{"compound": "Ti3InAl2", "space_group": "P4/mmm", "method": "vdW-DF3-opt1", "remark": "doubtful: it includes the strain energy of another functional's geometry", "formation energy [eV/atom]": -0.34}
{"compound": "LaRhAsF", "space_group": "P4/nmm", "system": "(101) surface, 10.9 Å thin film", "method": "OFR2", "density of states within about 0.2 eV of the Fermi level [states/eV per atom]": 0.324}
{"compound": "L12 AuCu3", "space_group": "Pm-3m", "system": "Be substituting for Cu, 1 in 24", "method": "HSE06", "substitution energy [eV]": 0.24}
{"compound": "PdS (palladium sulfide)", "space_group": "P63/mmc", "method": "r²SCAN", "density of states within about 0.4 eV of the Fermi level [states/eV per atom]": 0.554}
{"compound": "InGa3Se4", "system": "Ge_Ga defect (site 3 of 3) in a sheet, 1/12 substitution", "method": "PBEsol+D3(BJ)", "work function [eV]": 4.39}
{"compound": "Ti2Ni", "space_group": "Fd-3m", "system": "Sn_Ni defect, 1/8 substitution", "method": "r²SCAN", "lattice constant a [Å]": 11.38, "mean distance from the doped site to its 12 nearest neighbours [Å]": 2.811, "change in volume per atom [%]": 3.677}
{"compound": "HfVF6", "space_group": "Fm-3m", "method": "PBEsol", "largest spin moment on one atom [μB]": 2.314}
{"compound": "Y2Pt8P", "space_group": "Cm", "system": "neutral V_Pt defect (site 5 of 5), supercell size: 33 atoms, reference: pure elements", "method": "PBEsol", "formation energy [eV]": 1.88}
{"compound": "EuPd3", "system": "film, in (111) orientation,, thickness ~7 Å, Sc replacing the outermost Eu atoms", "method": "r²SCAN", "net magnetic moment [μB/atom]": 0.54}
{"compound": "Ag2HgGeSSe3", "space_group": "Cm", "system": "Sn_Ge defect, 1/4 substitution", "method": "MS0", "remark": "doubtful: it includes the strain energy of another functional's geometry", "substitution energy [eV]": -0.16}
{"compound": "Ba3LaTa2O9", "space_group": "P-3m1", "system": "Sb substituting for Ta, 1 in 6", "method": "optB86b-vdW", "remark": "doubtful: it includes the strain energy of another functional's geometry", "substitution energy [eV]": 2.96}
{"compound": "PtNi2", "space_group": "I41/amd", "system": "(001) surface, 16.5 Å film", "method": "r²SCAN", "surface energy [J/m2]": 2.08}
{"compound": "VWN2", "space_group": "P3m1", "method": "HSE06", "density of states within about 0.4 eV of the Fermi level [states/eV per atom]": 0.352}
{"compound": "MgZn5S5Te", "space_group": "P3m1", "system": "Br_S defect (site 5 of 5), 1/15 substitution", "method": "r²SCAN", "theoretical widest gap near the Fermi level [eV]": 0.545, "theoretical gap between filled and empty levels [eV]": 0.000}
{"compound": "Mg3Pt4Zn", "space_group": "I4/mmm", "system": "neutral Zn vacancy, 32-atom cell, from the pure elements", "method": "r²SCAN", "remark": "doubtful", "formation energy [eV]": 1.96}
{"compound": "TiMnPdCd", "space_group": "Pmmm", "method": "PBEsol", "remark": "doubtful", "net magnetic moment [μB/atom]": 0.28}
{"compound": "LaSc3O6", "space_group": "R3", "method": "PBEsol", "volume [Å³/atom]": 12.5}
{"compound": "Ir8Te9S3", "space_group": "P1", "method": "PBEsol", "formation energy [eV/atom]": -0.12}
{"compound": "Sc4RuPd2Zn", "space_group": "C2/m", "method": "vdW-DF-cx", "density of states within about 0.4 eV of the Fermi level [states/eV per atom]": 0.616}
{"compound": "ZnAl4As4Se", "space_group": "R3m", "system": "(11-20) surface, 8.0 Å thin film", "method": "r²SCAN", "surface energy [J/m2]": 0.76}
{"compound": "Ba3Pd2Zn4", "space_group": "C2/m", "system": "Ni_Zn defect (next to 1 Pd and 2 Zn), 1/12 substitution", "method": "HSE06", "substitution energy [eV]": 0.44}
{"compound": "Au3Cu2", "space_group": "Immm", "system": "(001) surface, 7.5 Å thin film", "method": "PBEsol", "remark": "doubtful", "work function [eV]": 4.99}
{"compound": "Co2NiCuAl4", "space_group": "P4/mmm", "system": "neutral V_Ni defect, 32-atom simulation cell", "method": "PBEsol+DMFT", "largest lasting moment of a d shell in the paramagnet [μB]": 0.329, "largest instantaneous moment of a d shell [μB]": 1.353}
{"compound": "Zr2BTe", "space_group": "P63/mmc", "system": "(11-20) surface, 3.6 Å thin film", "method": "r²SCAN", "density of states within about 0.2 eV of the Fermi level [states/eV per atom]": 0.373}
{"compound": "Ba3MgO", "space_group": "Pm-3m", "method": "PBEsol", "lattice constant a [Å]": 5.497}
{"compound": "HgZn4Te5", "space_group": "Imm2", "system": "(100) surface, 8.7 Å thin film", "method": "r²SCAN", "ionization energy [eV]": 5.40}
{"compound": "FeAl (iron monoaluminide)", "space_group": "Pm-3m", "system": "Ru_Al defect, 1/16 substitution", "method": "WC", "remark": "doubtful", "net spin moment of the cell [μB]": 10.24}
{"compound": "NaAgF2", "space_group": "C2/m", "method": "HSE06", "volume [Å³/atom]": 16.1}
{"compound": "BaAg3In", "space_group": "I4mm", "system": "(100) surface, 5.0 Å thin film", "method": "MACE-MPA-0 (machine-learned potential)", "surface energy [J/m2]": 0.52}
{"compound": "K2H2SSe", "space_group": "P-1", "method": "r²SCAN", "density [g/cm³]": 2.165, "mean distance to the nearest neighbour [Å]": 1.923, "lattice constant a [Å]": 6.707, "lattice constant b [Å]": 6.714, "lattice constant c [Å]": 7.294, "mean distance from K to its 10 nearest neighbours [Å]": 3.264}
{"compound": "Sr3CaZn2", "space_group": "P4/mmm", "method": "BLYP", "density of states within about 0.4 eV of the Fermi level [states/eV per atom]": 0.825}
{"compound": "RhCo6Pt", "space_group": "P4/mmm", "method": "PBEsol", "net magnetic moment [μB/atom]": 1.36}